{"compound": "zinc blende SiGe", "system": "iron incorporated on the silicon sublattice, an ordered alloy, charge -2, spin 2, about Td symmetry, nucleus: Ge with 3 Si at 2.38 to 2.39 Å and 1 Fe at 2.43 Å, 2.43 Å from the atom with the most spin, mean of 4 alike", "method": "DD-PBE0 on HSE06 geometries", "remark": "the isotropic part lacks core polarization", "⁷³Ge Fermi contact hyperfine interaction [MHz]": -6.45, "anisotropic ⁷³Ge hyperfine coupling constant b (A∥ = a + 2b) [MHz]": -1.23}
{"compound": "amorphous In-Ga-O with In:Ga = 1:5", "system": "Ga atom (neighbours O at 1.81, 1.89 and 1.89 Å; H at 1.59 Å; nearest metal Ga at 3.12 Å; 1.59 Å from the defect) at an O vacancy holding one H (charge +1; as H on metal; the missing O was bonded to 3 Ga; nearest metals Ga at 1.8 Å, Ga at 1.9 Å, Ga at 2.2 Å, Ga at 3.6 Å and Ga at 3.8 Å)", "method": "HSE06 on r²SCAN geometries", "remark": "such values missed their lab check; a learned potential made the glass", "⁷¹Ga quadrupole coupling C_Q (eQV_zz/h) [MHz]": -15.5, "EFG asymmetry parameter η": 0.22}
{"compound": "amorphous In-Zn-O with In:Zn = 5:1", "system": "Zn atom (neighbours O at 1.85, 1.86 and 1.94 Å; H at 1.75 Å; nearest metal In at 3.08 Å; 1.75 Å from the defect) at interstitial H (charge 0; as H on metal; nearest metals Zn at 1.8 Å, In at 2.2 Å, In at 2.8 Å, In at 3.0 Å and Zn at 3.1 Å)", "method": "HSE06 on r²SCAN geometries", "remark": "a learned potential made the glass; the structure isn't a minimum in HSE06; the isotropic part lacks core polarization; this form is never the stable one in HSE06", "a_iso(⁶⁷Zn) [MHz]": -69.0, "smallest-magnitude principal value of the ⁶⁷Zn hyperfine tensor [MHz]": -53.9, "⁶⁷Zn hyperfine tensor eigenvalue of second-largest magnitude [MHz]": -66.5, "⁶⁷Zn hyperfine coupling A_zz (largest-magnitude principal value) [MHz]": -86.7}
{"compound": "parallel-plate capacitor of wurtzite-type Al0.67Sc0.33N(0001) with both Pt(111) plates grounded", "system": "8 cation planes thick, ordered alloy with zigzag chains of the rarer cation, fcc Pt strained to fit the film, abrupt single-domain model, with Ta in place of the metal of the electrode's first plane at its top interface, polarized toward the top interface, planes counted from the interface that the polarization points away from", "method": "r²SCAN+rVV10", "remark": "not checked against measurements; an electrode reconstructed", "layer-projected DOS at the Fermi energy, cation layer 7 [per eV per cation]": 0.0081, "layer-projected DOS at the Fermi energy, cation layer 8 [per eV per cation]": 0.026}
{"compound": "fluorinated monoclinic HfO2(-111), with 18.3 F per nm²", "system": "reaction Hf(SCH3)* + F* + CH3SH(g) → Hf(SCH3)2* + HF(g) at a top Hf atom (originally bonded to 6 F; already out on the surface, 6.3 Å from its lattice site), in a rebuilt form of the surface, 1.31 nm² cell", "method": "RPBE//r²SCAN+rVV10", "remark": "not checked against measurements; includes a rearrangement of the surface; the surface has many rebuilt forms, and lower ones may exist; the surface is metastable, as it has a lower form", "ΔE_rxn for the ligand-uptake step [eV]": 0.21}
{"compound": "the reaction Ta(CH2)(CH3)* → Ta(CH3)* + CH2* on N-terminated ε-TaN(10-11)", "method": "optB88-vdW//rev-vdW-DF2", "remark": "the same calculation in rev-vdW-DF2 missed its lab check", "activation energy from the adsorbed reactant [eV]": 0.61}
{"compound": "Si-I", "system": "complex of a substitutional selenium dopant and a nickel interstitial defect, charge +1, spin 1/2, about Cs symmetry, nucleus: Si with 4 Si at 2.35 to 2.36 Å, 9.17 Å from the atom with the most spin", "method": "PBEsol on HSE06 geometries", "remark": "probably depends on the cell's size; the isotropic part lacks core polarization", "isotropic part of the ²⁹Si hyperfine tensor [MHz]": -20.0, "²⁹Si anisotropic HFCC A_aniso (A∥ = A_iso + 2A_aniso) [MHz]": -1.22}
{"compound": "zinc blende GaAs", "system": "complex of an arsenic antisite on the gallium site and beryllium incorporated on the gallium sublattice, charge 0, spin 1/2, about Cs symmetry, nucleus: Be with 4 As at 2.27 to 2.29 Å, part of the defect, 6.31 Å from the atom with the most spin", "method": "PBEsol on HSE06 geometries", "A_iso(⁹Be) [MHz]": -0.21, "⁹Be anisotropic hyperfine parameter b (A∥ = a + 2b) [MHz]": -0.17, "beryllium-9 nuclear quadrupole coupling constant (NQCC) [MHz]": 0.17, "Voronoi spin population of the atom [electrons]": 0.012}
{"compound": "H2* on Mo3Si(110) (Si-terminated) with 14.8 O per nm² pre-adsorbed", "system": "1.35 nm² of surface per periodic cell", "method": "optB88-vdW//rev-vdW-DF2", "remark": "the same calculation in rev-vdW-DF2 missed its lab check on clean surfaces; the surface itself rearranges; the layer rearranges into a lower form than its reference", "adsorption energy E_ads (negative = bound) [eV]": -0.09}
{"compound": "Si52N56H16 supercell representing Si-rich amorphous SiN:H with 13 at% H", "system": "reaction Si-Si + HCl → Si-Cl + H-Si of one molecule with one Si-Si bond, cleaving one typical 2.44 Å bond, attacked Si center with 3 N and 1 Si ligands, leaving Si with 3 N and 1 Si, angles to the bond at the leaving atom 90°, 114° and 119°", "method": "transition-state theory on r²SCAN+rVV10", "remark": "not checked against measurements; the glass is a bond-switching model; no tunnelling or back reaction", "log10 of the attempt frequency in s⁻¹ at 900 °C, including the zero-point energy factor": 13.2}
{"compound": "F_O in amorphous In-Ga-Zn-O (In:Ga:Zn = 2:1:3)", "system": "O site with Ga–O = 1.78 Å and Zn–O = 1.88, 1.97 Å before defect formation", "method": "r2SCAN meta-GGA", "remark": "a learned potential made the glass; not checked against measurements; one site in one model", "Fermi level, counted upwards from the conduction band minimum, at which the ion takes two electrons and parts into a neutral O vacancy and a distant ion (charge +1) [eV]": 0.75}
{"compound": "3C-SiC", "space_group": "#216", "system": "complex of phosphorus incorporated on the silicon sublattice and a carbon monovacancy, 3C polytype, charge 0, spin 1/2, about Cs symmetry, nucleus: Si with 3 C at 1.87 to 1.89 Å, with the most spin", "method": "DD-PBE0 on HSE06 geometries", "remark": "the isotropic part lacks core polarization", "isotropic part of the ²⁹Si hyperfine tensor [MHz]": -274, "²⁹Si anisotropic HFCC A_aniso (A∥ = A_iso + 2A_aniso) [MHz]": -34.5}
{"compound": "amorphous In-Ga-Zn-O (In:Ga:Zn = 2:3:1)", "system": "O atom (neighbours Ga at 1.89 Å (which has 5 O), In at 2.12 Å (5 O), In at 2.34 Å (6 O), In at 2.42 Å (4 O); 2.52 Å from the defect) at an O vacancy (charge 0; the missing O was bonded to 2 In, 1 Ga and 1 Zn; nearest metals In at 1.9 Å, Ga at 2.2 Å, Zn at 2.4 Å, In at 2.8 Å and Ga at 3.5 Å)", "method": "r2SCAN meta-GGA", "remark": "not checked against measurements; a learned potential made the glass; with the core hole its sign may differ", "initial-state contribution to the O 1s binding energy shift from the average over O atoms in the defect-free film [eV]": 0.47, "initial-state chemical shift of the O 1s XPS binding energy from the same atom's defect-free value [eV]": 0.58}
{"compound": "CH3O* dissociation to HCHO* + H* on the Ti5Si3(0001) surface exposing both Si and Ti", "method": "harmonic transition-state theory on r²SCAN+rVV10//rev-vdW-DF2", "remark": "the same calculation in rev-vdW-DF2 missed its lab check on barriers; run without spin, with rev-vdW-DF2's change with spin added; the program warned about an electronic state", "log10(k_1/s⁻¹), forward step, T = 200 °C": 3.8, "log10(k_1/s⁻¹), forward step, T = 300 °C": 5.2, "log10(k_1/s⁻¹), forward step, T = 400 °C": 6.2, "log10(k_rev/s⁻¹) at 300 °C, per site at unit coverages": -1.8}
{"compound": "hafnon (HfSiO4)", "system": "complex of nitrogen incorporated on the oxygen sublattice and phosphorus incorporated on the silicon sublattice, charge +1, spin 1/2, about Cs symmetry, nucleus: O with 1 P at 1.54 Å and 2 Hf at 2.18 to 2.42 Å, 2.42 Å from the atom with the most spin", "method": "r²SCAN on HSE06 geometries", "¹⁷O quadrupole coupling constant [MHz]": -5.21, "Voronoi spin population of the atom [electrons]": 0.021}
{"compound": "CF4 adsorbed on a free monolayer of WSe2", "system": "coverage 0.66 per nm², intact", "method": "r²SCAN+rVV10", "remark": "not checked against measurements", "adsorption energy (negative if bound) [eV]": -0.18}
{"compound": "amorphous In-Ga-O with In:Ga = 2:1", "system": "O atom (bonded to 2 In and 1 Ga; 3.56 Å from the defect) at an O vacancy holding one H (charge +1; as H on metal; the missing O was bonded to 3 In and 1 Ga; nearest metals In at 2.2 Å, In at 2.2 Å, In at 2.2 Å, Ga at 2.3 Å and Ga at 4.0 Å)", "method": "HSE06 on r²SCAN geometries", "remark": "such values missed their lab check; a learned potential made the glass", "C_Q(¹⁷O) [MHz]": 5.14}
{"compound": "cubic Pt-Al compound PtAl2", "space_group": "#225", "system": "free-standing [100] NW (diameter 1.15 nm), Al24Pt12 per period, 36 atoms in total", "method": "r2SCAN meta-GGA", "remark": "this method missed its lab check on elements' work functions; partly reconstructed from the ideal cut", "work function [eV]": 4.20}
{"compound": "cubic Ru-Ti compound RuTi", "space_group": "#221", "system": "chlorine hopping between interstitial positions, p(HCl) = p(H2) = 1 bar, assuming a dilute solution and no compound formation", "method": "RPBE + harmonic transition-state theory on rescaled r²SCAN geometries and vibrations", "remark": "not checked against measurements", "log10 permeability in atoms/(m·s) at 100 °C": -80.0, "log10 permeability in atoms/(m·s) at 400 °C": -36.7, "log10 permeability in atoms/(m·s) at 800 °C": -16.5}
{"compound": "O-deficient, Be-doped monoclinic ZrO2 (P21/c), 3.12% of cation sites holding Be and 1.56% of O sites empty for charge neutrality", "system": "in-plane cell vectors of the polar phase's (111) plane scaled by +2% biaxial strain, own orientation of lowest energy, one special quasi-random Zr31BeO63 cell", "method": "DFT (PBEsol)", "remark": "not checked against measurements", "film energy relative to the polar orthorhombic phase (Pca2_1) film [meV per formula unit]": -26.7}
{"compound": "AlH(CH3)2* → AlH(CH3)* + CH3* on Al-terminated θ-CuAl2(001) with 6.8 preadsorbed I atoms per nm²", "system": "1.46 nm² of surface per periodic cell", "method": "optB88-vdW//rev-vdW-DF2", "remark": "the same calculation in rev-vdW-DF2 missed its lab check on clean surfaces' barriers; the surface itself rearranges; it binds differently on the clean surface", "ΔE_TS relative to the clean surface (gas-phase reference for both) [eV]": 1.15}
{"compound": "vacancy-compensated La-doped Pca2₁ HfO2, La on 6.25% of cation sites and vacancies on 1.56% of O sites", "system": "(001) thin film under +2% biaxial strain, one quasirandom Hf30La2O63 supercell", "method": "r²SCAN+rVV10", "mean displacement of the anions along the polar axis from the cubic fluorite positions [Å]": 0.251}
{"compound": "gas-phase dissociative ionization e⁻ + InMe2(tBu) → InMe2⁺ + tBu + 2 e⁻", "method": "CCSD(T)//ωB97X-D3(BJ)", "remark": "not checked against measurements", "thermodynamic threshold (T = 0 K) [eV]": 8.15}
{"compound": "Zr diffusion along the Ir(111)/O-terminated α-quartz SiO2(0001) coincidence interface", "system": "13:4 coincidence cell, rotation angle 13.9°, SiO2 strained by -0.4% and -0.4%", "method": "RPBE", "remark": "the same calculation in r2SCAN missed its lab check; an idealized interface; metastable, as the host can rebuild around the defect; the defect probably lies lower away from the interface", "segregation energy, E_seg, with respect to the most stable bulk site in Ir (negative for attraction) [eV]": -3.39}